DFT results

We ran DFT (r2SCAN) on CuZnO2 (space group P-6m2) (remark: doubtful) and found that its ΔEf is -1.05 eV/atom.